Calculated properties

[DD-PBE0 on HSE06 geometries] germanium, substitutional nitrogen atom (NGe), at the measured lattice, charge 0, spin 1/2, about C3v symmetry, nucleus: Ge with 1 N at 2.10 Å and 3 Ge at 2.50 Å, 3.44 Å from the atom with the most spin (remark: probably depends on the cell's size; sensitive to the k-mesh; rough, as it's sensitive to the k-mesh; the isotropic part lacks core polarization): isotropic ⁷³Ge hyperfine constant = -0.73 MHz, anisotropic ⁷³Ge hyperfine coupling constant b (A∥ = a + 2b) = -2.02 MHz
[optB88-vdW//rev-vdW-DF2] AlFI adsorbed on Al-terminated Al3Ta(110) (remark: the same calculation in rev-vdW-DF2 missed its lab check): reaction energy to form it from solid aluminum and gaseous HF, HI and H₂ = -3.64 eV
[LDA] polar o-HfO₂ with 3.12% of the cations replaced by Ca and 1.56% of the O sites left vacant as compensation, zero pressure, single Hf₃₁CaO₆₃ SQS realization, uniform (no nucleation or domain walls) switching via Pbcm with through-plane O displacement past the cations (remark: the same calculation in r2SCAN+rVV10 missed its lab check; real films switch at far lower fields): intrinsic E_c from the steepest slope of the path (forward) = 19.1 MV/cm, intrinsic coercive field from the maximum slope of the switching path, backward = 19.1 MV/cm
[TASK on r2SCAN geometries] P63mc GaN containing 2.7×10²¹ cm⁻³ of Mg_Ga substitutional defects (6.25% of Ga sites), neutral dopants arranged periodically, fixed undoped r2SCAN cell, without spin-orbit interaction (remark: not checked against measurements): spectral weight of the unfolded band at the Fermi surface = 70 %, Mg contribution to the band at the Fermi level = 1.6 %, Fermi-surface band character from the original atom on the dopant site, before substitution = 1.5 %